First-principles data

r²SCAN predicts that near-interface V_N, SiO2 on the polar faces of GaN (depth 1.3 Å in the GaN, Ga-polar (0001) face against SiO2, interface 1) (remark: one site in one model; the defect moves or rebonds away from this site; includes a wider rearrangement of the stack; an unsure charge correction; the same calculation in HSE06 missed its lab check) has a defect transition level (+3/+1) above EV of GaN of 1.54 eV. r²SCAN gives near-interface Ga vacancy in a pseudomorphic Al0.5Ga0.5N/GaN(0001) heterostructure (1.0 Å deep in GaN from interface 1, the Ga-polar (0001) face of GaN in contact with Al0.5Ga0.5N, 4-fold N coordinated) (remark: one site in one model; a metastable level in HSE06; a broken-symmetry spin state; the same calculation in HSE06 missed its lab check) a defect transition level (+1/0) above EV of GaN of 0.01 eV. HSE gives a •N≡Ga3 dangling bond with an added F, near the interface of Si3N4 on polar-face GaN (depth 1.0 Å in the GaN, N-polar (000-1) face against Si3N4, interface 2) (remark: one site in one model; a lower structure may be missing; the passivant doesn't stay bonded at the defect; the defect moves or rebonds away from this site; a nearby site is lower; a lower state of another sort isn't counted; its depth differs with its charge; this method missed its lab check) a defect transition level (0/-1) above EV of GaN of 1.04 eV. HSE gives oxygen vacancy near the Al2O3/GaN(0001) interface (1.1 Å deep in a-Al2O3 on N-face GaN (000-1), interface 2) (remark: one site in one model; the defect moves or rebonds away from this site; this method missed its lab check) a defect transition level (+1/0) above EV of GaN of 1.43 eV. HSE gives (V_N + H) near the interface of GaN(0001) with overlying Al2SiO5 (depth 1.5 Å in the GaN, Ga-polar (0001) face against Al2SiO5, interface 1) (remark: one site in one model; a metastable level; the passivant doesn't stay bonded at the defect; this method missed its lab check) a defect transition level (+1/0) above EV of GaN of 1.88 eV.